DFT results

We ran HSE06 ΔSCF on r2SCAN+rVV10 geometries on a surface Mg atom (bonded to H and 5 O; level with the adsorbate-free surface's top heavy atom; one of 2 alike) beside intact adsorbed SiH3(NMe2) on clean MgO(100) surface (coverage 0.71 per nm²) (remark: its lab check passed, but had no case like this; its calibration, in a metal, may not carry over) and found that its Mg 2p3/2 binding energy (referenced to the vacuum level of the adsorbate-free surface, calibrated to one measured line) is 53.72 eV.